Computed values

formula, space group, functional, result
ZrNbNi₂Ge₂, Pmn2₁, PBEsol, average volume per atom 14.5 Å³ per atom
Pb₅STe₄, R-3m, HSE06, calculated direct band gap 1.079 eV; median optical transition energy E_med 2.581 eV